Ba$_{4}$SrAl$_{6}$ [P$\bar{6}$m2, No. 187]; r2SCAN; ħω_p (intraband, unscreened): 2.35 eV; first (lowest) plasmon energy: 10.09 eV; plasmonic quality factor −ε$_{1}$/ε$_{2}$ at 633 nm: 0.03; total solar absorptance of an opaque surface: 47 %; T$_{vis}$ of a 10 nm film: 31 %; width of the hyperbolic region: 0.00 eV
PtPS [P213]; r2SCAN; calculated band gap including spin-orbit coupling: 0.00 eV